Computed values

PBEsol gives Ti4PdPt3Ge4 in P-43m a volume per atom of 17.2 Å3/atom.
rVV10 predicts that W4S5Se3 in P3m1 has a volume per atom of 19.6 Å3/atom.
optB86b-vdW gives InGaAlVAs4 in Pm a volume per atom of 24.5 Å3/atom.
rVV10 predicts that CH2ClF in P21 (remark: without LO-TO splitting) has a highest optical phonon frequency at Γ of 3125 cm⁻¹.
evGW@r2SCAN gives AgCuZnTiSe4 in I-4 a calculated minimum direct band gap of 2.281 eV.
r2SCAN predicts that Ca6Al3GaAs8 in P1 has a formation energy per atom of -1.12 eV per atom.
MACE-MPA-0+D3(BJ) (machine-learned potential) predicts that ZnIn2SnN4 in I-4 has a bulk modulus of 139 GPa.
r2SCAN gives SrIn2PbCl6 in R3 a density of 3.637 g/cm³, an average nearest-neighbour interatomic distance of 2.926 Å, a lattice parameter a of 7.883 Å, a lattice parameter c of 18.76 Å and an average Sr-site bond length (6 nearest neighbors) of 2.890 Å.
r2SCAN gives MnPd2Pb in Fm-3m a volume per atom of 17.3 Å3/atom.
HSE06+BSE gives HgCN2 in P21/c (under uniaxial strain of +2.4% in the [001] direction) a binding energy of the lowest Q = 0 exciton of 0.557 eV and a refractive index at 589 nm including excitonic effects of 2.269.
PET-OMat-S (machine-learned potential) gives MoRhAl in I4mm a softest optical mode frequency at q = 0 (negative if unstable) of 171.2 cm⁻¹.
PBEsol predicts that Li3HfZr2Se6 in P-31m has a volume per atom of 19.3 Å3/atom.
MACE-MPA-0 (machine-learned potential) gives Cs3RbAu2Bi2 in Pm (remark: doubtful: it relaxed to a cell whose proportions differ from the given one's by over 8%) a formation energy per atom of -0.44 eV per atom.
HSE06 gives HgPbSe in P3m1 (lattice parameters set to HgSnSe values) a calculated VBM–CBM gap of 0.00 eV.
rVV10 gives TaOI3 in C2/m a volume per atom of 31.4 Å3/atom.
N12 gives Ti2Ga in I4/mmm a calculated VBM–CBM gap of 0.00 eV.
DSH gives InAl2PAs2 in Imm2 (under 0.5 GPa pressure) a calculated minimum direct band gap of 2.471 eV.
r2SCAN gives CsMg2Cd2P3 in P4mm a formation energy per atom of -0.55 eV per atom.
PBEsol gives Ti2Ru3Sb2 in R3m a hole effective mass m_h* harmonically averaged over directions of 0.689 m₀, an isotropic shear modulus μ (Hill approximation) of 89.66 GPa, a polycrystalline Young's modulus (Hill) of 233.4 GPa, an elastic stiffness constant C11 of 327.6 GPa and an elastic stiffness constant C12 of 139.0 GPa.
r2SCAN gives MgCd3Hg2Te6 in P3m1 (under uniaxial strain of +2.4% in the [1-100] direction) (remark: without LO-TO splitting) a highest optical phonon frequency at Γ of 258 cm⁻¹.
GFN1-xTB (tight binding) gives InAl4P5 in R3m (-0.5% isotropic strain within the (0001) plane) a strain energy of 0.498 meV/atom and a mean in-plane stress (negative in compression) of -0.711 GPa.
MACE-MPA-0 (machine-learned potential) predicts that LaRh2Pd4 in I4/mmm has a formation energy per atom of -0.39 eV per atom.
HSE06 gives AgSiP in R3m a volume per atom of 20.7 Å3/atom.
HISS predicts that AgAuTe2 in C2/m (remark: doubtful: it relaxed to a cell whose proportions differ from the given one's by over 8%) has a softest optical mode frequency at q = 0 (negative if unstable) of 30.99 cm⁻¹.